Computed values

optB88-vdW run on ZrN (space group No. 194), +0.8% biaxial strain in the (0001) plane finished: DOS within ~0.4 eV of E_F = 0.262 states/eV per atom